| crystal | symmetry | case | functional | result |
|---|---|---|---|---|
| Ta$_3$SBr$_7$ | No. 8 | 300 K | r²SCAN+rVV10 | v$_{median}$ of heat carriers along the axis of largest κ 1.9 km s⁻¹; median phonon lifetime (heat-carrying modes, κ$_{max}$ direction) 23 ps |
| ordered CuIn$_{0.5}$Ga$_{0.5}$Se$_2$ | No. 82 | - | DFT (r2SCAN) | α$_V$/3 at 300 K 9.4 ppm/K; linear thermal expansivity α averaged over the range 300–1000 K 9.9 ppm/K; full-QHA average linear expansion coefficient α at 300 K 9.9 ppm/K; Grüneisen parameter γ at 300 K 1.06; rate of pressure rise with temperature at constant volume at 300 K 1.8 MPa/K; ZPE-induced relative change in equilibrium volume 0.43 % of volume |